GaI$_{2}$ (C2/m)
functional: r2SCAN+rVV10 shifted to the HSE06 gap
long-wavelength refractive index: 2.21
clamped-ion dielectric permittivity ε(∞): 4.86
index of refraction at 589 nm: 2.39
long-wavelength birefringence: 0.182
birefringence at 589 nm: 0.218
direct absorption onset at α = 1 μm⁻¹: 2.50 eV

TlYSeS (P63mc)
functional: r2SCAN+rVV10 shifted to the HSE06 gap
long-wavelength refractive index: 2.64
clamped-ion dielectric permittivity ε(∞): 6.98
index of refraction at 589 nm: 2.85
long-wavelength birefringence: 0.093
birefringence at 589 nm: 0.112
direct absorption onset at α = 1 μm⁻¹: 3.23 eV

Ba$_{7}$Ir(BO$_{3}$)$_{6}$ (R-3)
functional: r2SCAN shifted to the HSE06 gap
long-wavelength refractive index: 1.82
clamped-ion dielectric permittivity ε(∞): 3.30
index of refraction at 589 nm: 1.87
long-wavelength birefringence: 0.047
birefringence at 589 nm: 0.088
direct absorption onset at α = 1 μm⁻¹: 2.71 eV

Cs$_{3}$ScPu$_{2}$Se$_{6}$ (C2/m)
functional: r2SCAN+rVV10 shifted to the HSE06 gap
long-wavelength refractive index: 2.23
clamped-ion dielectric permittivity ε(∞): 4.99
index of refraction at 589 nm: 2.36
long-wavelength birefringence: 0.157
birefringence at 589 nm: 0.231
direct absorption onset at α = 1 μm⁻¹: 2.74 eV

Rb$_{3}$Rh$_{2}$Br$_{9}$ (P6$_{3}$/mmc)
functional: r2SCAN+rVV10 shifted to the HSE06 gap
long-wavelength refractive index: 2.05
clamped-ion dielectric permittivity ε(∞): 4.20
index of refraction at 589 nm: 2.17
long-wavelength birefringence: 0.034
birefringence at 589 nm: 0.043
direct absorption onset at α = 1 μm⁻¹: 2.63 eV

Cs$_{3}$ScSb$_{2}$ (Ibam)
functional: r2SCAN+rVV10 shifted to the HSE06 gap
long-wavelength refractive index: 2.50
clamped-ion dielectric permittivity ε(∞): 6.25
index of refraction at 589 nm: 3.27
long-wavelength birefringence: 0.170
birefringence at 589 nm: 0.237
direct absorption onset at α = 1 μm⁻¹: 1.63 eV

RbSnBrF2 (P21/m)
functional: r2SCAN+rVV10 shifted to the HSE06 gap
long-wavelength refractive index: 1.84
clamped-ion dielectric permittivity ε(∞): 3.37
index of refraction at 589 nm: 1.92
long-wavelength birefringence: 0.396
birefringence at 589 nm: 0.508
Abbe value: 14

Rb3TaPo2S2 (Fmm2)
functional: r2SCAN+rVV10 shifted to the HSE06 gap
long-wavelength refractive index: 2.19
clamped-ion dielectric permittivity ε(∞): 4.82
index of refraction at 589 nm: 2.48
long-wavelength birefringence: 0.190
birefringence at 589 nm: 0.512
direct absorption onset at α = 1 μm⁻¹: 2.22 eV

CsAtCl$_{2}$ (R-3m)
functional: r2SCAN shifted to the HSE06 gap with spin–orbit coupling
long-wavelength refractive index: 1.91
clamped-ion dielectric permittivity ε(∞): 3.64
index of refraction at 589 nm: 1.98
long-wavelength birefringence: 0.481
birefringence at 589 nm: 0.564
Abbe value: 16

C18H12N4 (P-1)
functional: r2SCAN+rVV10 shifted to the HSE06 gap
long-wavelength refractive index: 2.10
clamped-ion dielectric permittivity ε(∞): 4.43
index of refraction at 589 nm: 2.99
long-wavelength birefringence: 1.165
birefringence at 589 nm: 2.929
direct absorption onset at α = 1 μm⁻¹: 2.16 eV

C12H12Cl2CuN8O8 (C2/m)
functional: r2SCAN+rVV10 shifted to the HSE06 gap
long-wavelength refractive index: 1.73
clamped-ion dielectric permittivity ε(∞): 2.98
index of refraction at 589 nm: 1.76
long-wavelength birefringence: 0.331
birefringence at 589 nm: 0.365
Abbe value: 34

KSc$_{2}$F$_{7}$ (Cmmm)
functional: r2SCAN shifted to the HSE06 gap
long-wavelength refractive index: 1.48
clamped-ion dielectric permittivity ε(∞): 2.20
index of refraction at 589 nm: 1.49
long-wavelength birefringence: 0.022
birefringence at 589 nm: 0.023
Abbe value: 82

GeSe (Imm2)
functional: r2SCAN+rVV10 shifted to the HSE06 gap
long-wavelength refractive index: 3.49
clamped-ion dielectric permittivity ε(∞): 12.2
index of refraction at 589 nm: 4.26
long-wavelength birefringence: 0.350
birefringence at 589 nm: 0.555
direct absorption onset at α = 1 μm⁻¹: 1.54 eV
experimental value: GeSe (Pnma): refractive index = 4.25 (at 589 nm)

ordered Cs$_{0.8}$K$_{0.2}$I (I4/mmm)
functional: r2SCAN+rVV10 shifted to the HSE06 gap
long-wavelength refractive index: 1.70
clamped-ion dielectric permittivity ε(∞): 2.89
index of refraction at 589 nm: 1.74
long-wavelength birefringence: 0.000
birefringence at 589 nm: 0.000
Abbe value: 27

PtAgTlH$_{6}$ (P312)
functional: r2SCAN shifted to the HSE06 gap
long-wavelength refractive index: 2.45
clamped-ion dielectric permittivity ε(∞): 5.99
index of refraction at 589 nm: 2.64
long-wavelength birefringence: 0.090
birefringence at 589 nm: 0.132
direct absorption onset at α = 1 μm⁻¹: 3.09 eV

Na$_{5}$Fe$_{3}$F$_{14}$ (P4/mnc)
functional: r2SCAN+U shifted to the HSE06 gap
long-wavelength refractive index: 1.46
clamped-ion dielectric permittivity ε(∞): 2.14
index of refraction at 589 nm: 1.48
long-wavelength birefringence: 0.011
birefringence at 589 nm: 0.012
Abbe value: 43

Ho(NO3)3 (P21/c)
functional: r2SCAN+rVV10 shifted to the HSE06 gap
long-wavelength refractive index: 1.70
clamped-ion dielectric permittivity ε(∞): 2.89
index of refraction at 589 nm: 1.73
long-wavelength birefringence: 0.125
birefringence at 589 nm: 0.134
Abbe value: 39

Rb3Nd2PmS6 (C2/m)
functional: r2SCAN+rVV10 shifted to the HSE06 gap
long-wavelength refractive index: 2.16
clamped-ion dielectric permittivity ε(∞): 4.66
index of refraction at 589 nm: 2.27
long-wavelength birefringence: 0.105
birefringence at 589 nm: 0.133
Abbe value: 14

Cs2RbVOF5 (I4mm)
functional: r2SCAN+U shifted to the HSE06 gap
long-wavelength refractive index: 1.56
clamped-ion dielectric permittivity ε(∞): 2.44
index of refraction at 589 nm: 1.58
long-wavelength birefringence: 0.118
birefringence at 589 nm: 0.129
Abbe value: 60

K2PtCl3F (Amm2)
functional: r2SCAN+rVV10 shifted to the HSE06 gap
long-wavelength refractive index: 1.74
clamped-ion dielectric permittivity ε(∞): 3.03
index of refraction at 589 nm: 1.77
long-wavelength birefringence: 0.159
birefringence at 589 nm: 0.171
Abbe value: 34

NiF$_{4}$ (C2/m)
functional: r2SCAN+U+rVV10 shifted to the HSE06 gap
long-wavelength refractive index: 1.48
clamped-ion dielectric permittivity ε(∞): 2.19
index of refraction at 589 nm: 1.49
long-wavelength birefringence: 0.190
birefringence at 589 nm: 0.200
Abbe value: 60

MnP$_{3}$O$_{9}$ (Cc)
functional: r2SCAN+U shifted to the HSE06 gap
long-wavelength refractive index: 1.60
clamped-ion dielectric permittivity ε(∞): 2.56
index of refraction at 589 nm: 1.63
long-wavelength birefringence: 0.088
birefringence at 589 nm: 0.108
Abbe value: 30

LiAgBr$_{2}$ (P3m1)
functional: r2SCAN+rVV10 shifted to the HSE06 gap
long-wavelength refractive index: 1.82
clamped-ion dielectric permittivity ε(∞): 3.31
index of refraction at 589 nm: 1.86
long-wavelength birefringence: 0.028
birefringence at 589 nm: 0.029
Abbe value: 25

K$_{2}$MnSnBr$_{6}$ (R-3)
functional: r2SCAN+U+rVV10 shifted to the HSE06 gap
long-wavelength refractive index: 1.99
clamped-ion dielectric permittivity ε(∞): 3.98
index of refraction at 589 nm: 2.10
long-wavelength birefringence: 0.043
birefringence at 589 nm: 0.047
Abbe value: 12